Computed values

Crystal; Space group; System; Functional; Result
ordered AlSb0.25As0.75; P-43m; oxygen-for-antimony substitution (O_Sb), in the growth that favours it most; r2SCAN+rVV10 with HSE06 band edges; "charge-state +1 formation energy (E_F at the VB maximum) 1.82 eV; charge-state 0 formation energy (E_F at the VB maximum) 2.97 eV; charge-state -1 formation energy (E_F at the VB maximum) 4.16 eV"
Sr6SeS5; C2/m; strontium vacancy (V_Sr), site 8j at 0.25 0.33 0.75, in the growth that favours it most; r2SCAN+rVV10 with HSE06 band edges; "charge-state +4 formation energy (E_F at the VB maximum) 1.82 eV; charge-state +3 formation energy (E_F at the VB maximum) 1.81 eV; charge-state +2 formation energy (E_F at the VB maximum) 1.73 eV; charge-state +1 formation energy (E_F at the VB maximum) 2.68 eV; charge-state 0 formation energy (E_F at the VB maximum) 3.52 eV; charge-state -1 formation energy (E_F at the VB maximum) 3.66 eV"